Computed values

Compound	Space group	Functional	Remark	Result	lab value
MgIn$_2$S$_4$	P$\bar{4}$2m	hybrid DFT (HSE06)	-	density 3.559 g/cm³; mean distance to the nearest neighbour 2.463 Å; lattice constant a 5.579 Å; lattice constant c 5.730 Å; mean distance from the S site to its 3 nearest neighbours 2.469 Å	MgIn2S4 (spinel, Fd-3m): density 4.132 g/cm³ (X-ray density)
CsNaPH	P3m1	MACE-MPA-0 (machine-learned potential)	without LO-TO splitting	highest zone-center phonon frequency 2025 cm-1	-